First-principles data

the gas-phase dissociation AlMe3(OH2)⁺ → AlMe3⁺ + H2O
functional: ωB97M-V//ωB97X-D3(BJ)
remark: not checked against measurements
dissociation energy (T = 0 K): 1.50 eV

breakup of the free negative ion In(CF3)⁻ into separated In and CF3⁻ fragments
functional: ωB97M-V//ωB97X-D3(BJ)
remark: not checked against measurements
dissociation energy (T = 0 K): 1.43 eV

gas-phase reaction TaCl5(NH3)⁻ → TaCl4(NH3) + Cl⁻
functional: ωB97M-V//ωB97X-D3(BJ)
remark: not checked against measurements
dissociation energy (T = 0 K): 2.49 eV

the gas-phase dissociation EtCOOH⁺ → CH3CH2CO2 + H⁺, parent molecule: propionic acid
functional: ωB97M-V//ωB97X-D3(BJ)
remark: not checked against measurements
dissociation energy (T = 0 K): 7.89 eV

gas-phase reaction TaHF4⁻ → TaHF3 + F⁻
functional: ωB97M-V//ωB97X-D3(BJ)
remark: not checked against measurements
dissociation energy (T = 0 K): 3.89 eV

gas-phase reaction SiHFBr2⁻ → SiHBr2⁻ + F
functional: ωB97M-V//ωB97X-D3(BJ)
remark: not checked against measurements
dissociation energy (T = 0 K): 4.54 eV

gas-phase dissociation FeCpEt(CO)⁻ (rearranged) → FeCp(CO)⁻ + C2H5
functional: ωB97M-V//ωB97X-D3(BJ)
remark: not checked against measurements; the double hybrid and the other functionals disagree; spin-contaminated
dissociation energy (T = 0 K): 2.12 eV

gas-phase dissociation NFCl2⁻ (in loosely held pieces) → NFCl⁻ (as loosely held pieces) + Cl
functional: ωB97M-V//ωB97X-D3(BJ)
remark: not checked against measurements; a ground state's spin is unsure
dissociation energy (T = 0 K): 2.14 eV

gas-phase dissociation FeCpCl⁺ → FeCp + Cl⁺
functional: ωB97M-V//ωB97X-D3(BJ)
remark: not checked against measurements; a ground state's spin is unsure; spin-contaminated
dissociation energy (T = 0 K): 9.46 eV

gas-phase dissociation MgCl(NHtBu)⁺ → Mg(NHtBu) + Cl⁺
functional: ωB97M-V//ωB97X-D3(BJ)
remark: not checked against measurements
dissociation energy (T = 0 K): 10.12 eV

gas-phase dissociation MoMeF5⁺ (rearranged) → MoF5⁺ + CH3
functional: ωB97M-V//ωB97X-D3(BJ)
remark: not checked against measurements
dissociation energy (T = 0 K): 2.85 eV

gas-phase dissociation InMe2(nBu)⁺ → InMe(nBu)⁺ + CH3
functional: ωB97M-V//ωB97X-D3(BJ)
remark: not checked against measurements
dissociation energy (T = 0 K): 0.78 eV